| formula | symmetry | case | method | result |
|---|---|---|---|---|
| Nb₃Co₄Ge₄ | Immm | on the lattice of Hf3Co4Ge4 | DFT-r2SCAN | density of states within about 0.4 eV of the Fermi level 0.682 states/eV per atom; shear modulus (Hill average) 83.46 GPa; Young's modulus (Hill average) 213.8 GPa; Poisson's ratio (Hill average) 0.281; longitudinal speed of sound in a polycrystal 5.716 km/s; transverse speed of sound in a polycrystal 3.154 km/s |
| La₄Al₃ | R3̄ | - | DFT-PBEsol | density of states within about 0.4 eV of the Fermi level 0.997 states/eV per atom; shear modulus (Hill average) 17.62 GPa; Young's modulus (Hill average) 47.35 GPa; elastic constant C11 85.19 GPa; elastic constant C12 41.64 GPa; elastic constant C13 24.73 GPa |
| ordered HfTa₀.₅Nb₀.₅Cr₄ | P4̄m2 | - | DFT (LDA) | density of states within about 0.4 eV of the Fermi level 0.781 states/eV per atom |
| orthorhombic strontium molybdenum trioxide | - | - | DFT-PBEsol | density of states within about 0.4 eV of the Fermi level 0.364 states/eV per atom |